- In (P63/mmc): GGA-PBE (remark: doubtful) relative total energy (I-43m phase taken as zero) -5.40 meV per atom
- diamond cubic Si (Fd-3m): LDA (remark: doubtful: it includes the strain energy of another functional's geometry) relative total energy (I-43m phase taken as zero) -95.27 meV per atom